Computed values

We ran r2SCAN+U on orthorhombic V3O4F2 [Pmn2_1] and found that its net moment is 0.56 μB per atom.

We ran r²SCAN on trigonal vanadium iron silicide VFe3Si2 [P-3m1] and found that its net moment is 0.00 μB per atom.

We ran r²SCAN on orthorhombic silver zinc indium sulfide Ag2ZnIn2S5 [C222_1] and found that its net moment is 0.00 μB per atom.

When hexagonal potassium tin arsenide KSnAs [P6_3mc] is calculated with HSE06+D3, the net moment is 0.00 μB per atom.

We ran r²SCAN on NaZr2AsTe2 [P-3m1] and found that its net moment is 0.00 μB per atom.

When tetragonal copper beryllium tin telluride Cu2BeSnTe4 [I-4] is calculated with r2SCANh, the net moment is 0.00 μB per atom.

We ran r²SCAN on tetragonal lanthanum ruthenium germanide LaRuGe [P4/nmm] and found that its net moment is 0.00 μB per atom.

We ran r²SCAN on hexagonal intermetallic Hf6NiAl2 [P-62m] and found that its net moment is 0.00 μB per atom.

We ran r²SCAN on tetragonal Si2BP [I-42d] and found that its net moment is 0.00 μB per atom.

When tetragonal ordered InSb0.5As0.5 [I-42d] is calculated with HSE06+D3, the net moment is 0.00 μB per atom.

When tetragonal intermetallic Ca5Ag2Bi [I4/mcm] is calculated with r²SCAN, the net moment is 0.06 μB per atom.

We ran r²SCAN on tetragonal NdBiO2Cl2 [P4mm] (remark: 4f moments left out) and found that its net moment is 0.00 μB per atom.

We ran r²SCAN on Ni3Ge4 [C2/m] and found that its net moment is 0.00 μB per atom.

We ran r²SCAN on cubic intermetallic FeGa4 [Im-3m] and found that its net moment is 0.37 μB per atom.

When orthorhombic intermetallic ZrPd [Cmcm] is calculated with r²SCAN, the net moment is 0.00 μB per atom.

When orthorhombic thulium tantalum carbide TmTa3C4 [Cmmm] is calculated with r²SCAN (remark: 4f moments left out), the net moment is 0.00 μB per atom.

We ran r2SCANh on monoclinic lanthanum bismuth oxide La2Bi4O9 [C2] and found that its net moment is 0.00 μB per atom.

When hexagonal copper antimonide CuSb [P6_3/mmc] is calculated with r²SCAN, the net moment is 0.00 μB per atom.

We ran r2SCAN+U+rVV10 on beta-ferrous molybdate [C2/m] and found that its net moment is 0.00 μB per atom.

When orthorhombic intermetallic Cs3Au7 [Cmmm] is calculated with r²SCAN, the net moment is 0.00 μB per atom.

We ran HSE on orthorhombic calcium lead titanium oxide CaPbTi2O6 [Pmc2_1] and found that its net moment is 0.00 μB per atom.

When Gd4Mo4O11 [Pbam] is calculated with r²SCAN (remark: the magnetic order is undecided), the net moment is 0.00 μB per atom.

We ran r²SCAN on NaGe2VO6 [C2/c] and found that its net moment is 0.00 μB per atom.

We ran r²SCAN on tetragonal intermetallic Er2Mg2Rh [I4/mmm] (remark: 4f moments left out) and found that its net moment is 0.00 μB per atom.